Calculated properties

| crystal | symmetry | case | theory | remark | axial hyperfine parameter b of ⁹¹Zr (defined by A∥ = a + 2b) [MHz] |
|---|---|---|---|---|---|
| monoclinic ZrO2 | P2_1/c, #14 | Nb_{Zr}–Cl_{O}, charge +1, spin 1/2, on the O site with 3 Zr at a mean 2.09 Å, about C1 symmetry, nucleus: Zr with 7 O at 2.05 to 2.26 Å, 3.48 Å from the atom with the most spin | DD-PBE0 on HSE06 geometries | hardly checked against measurements for such a metal; the isotropic part lacks core polarization | -0.59 |
| HfZrO4 | Pc | La on Hf's site next to a vacancy of O, polar orthorhombic phase, Hf and Zr in alternate (001) planes, charge -2, spin 1/2, on the O site with 2 Hf and 1 Zr at a mean 2.11 Å, about C1 symmetry, nucleus: Zr with 6 O at 2.05 to 2.38 Å, 5.06 Å from the atom with the most spin | PBEsol on HSE06 geometries | hardly checked against measurements for such a metal; the orbital term is left out, and may be large; the isotropic part lacks core polarization | 1.66 |